First-principles data

PBEsol on r2SCAN+rVV10 geometries run on Al/Ta-substituted BaZrO3 in the perovskite structure (1 Zr-site Al and 1 Zr-site Ta per 8 f.u.), lowest arrangement found, stress-free, space group Pm-3m, pseudocubic axes a ≤ b ≤ c (remark: this method missed its lab check) finished: optical permittivity along a = 4.94, optical permittivity along b = 4.94, optical permittivity along c = 4.94